DFT results

Compound & Symmetry & Method & Result \\
\hline
YCoGaTe$_5$ & C2/m & r2SCAN+rVV10 & ρ$_{calc}$ 6.07 g/cc; energy above the convex hull of competing phases 139 meV per atom; cohesive energy 3.69 eV/atom \\
Ni$_2$Au$_2$Se$_5$ & Pm & r2SCAN+rVV10 & ρ$_{calc}$ 8.91 g/cc; energy above the convex hull of competing phases 141 meV per atom; cohesive energy 3.55 eV/atom; DOS at the Fermi level 0.29 per eV per atom \\
RuPoBr6 & Cm & r2SCAN+rVV10 & ρ$_{calc}$ 5.18 g/cc; energy above the convex hull of competing phases 71 meV per atom; cohesive energy 2.64 eV/atom \\
NiSi$_2$Sb & C2/m & r2SCAN+rVV10 & ρ$_{calc}$ 5.55 g/cc; energy above the convex hull of competing phases 45 meV per atom; cohesive energy 4.56 eV/atom; DOS at the Fermi level 0.24 per eV per atom \\
CsRb$_3$CaCr$_3$Br$_6$Cl$_6$ & P1 & r2SCAN+rVV10 & ρ$_{calc}$ 3.67 g/cc; energy above the convex hull of competing phases 18 meV per atom; cohesive energy 3.51 eV/atom \\
Au$_2$SnO$_4$ & Amm2 & r2SCAN+rVV10 & ρ$_{calc}$ 9.51 g/cc; energy above the convex hull of competing phases 80 meV per atom; cohesive energy 4.05 eV/atom \\
MoAl$_4$C$_3$ & R3m & r2SCAN & ρ$_{calc}$ 4.07 g/cc; energy above the convex hull of competing phases 122 meV per atom; cohesive energy 5.47 eV/atom; DOS at the Fermi level 0.03 per eV per atom \\
Mn2TiO7 & C2221 & r2SCAN & ρ$_{calc}$ 4.00 g/cc; energy above the convex hull of competing phases 319 meV per atom; cohesive energy 4.99 eV/atom \\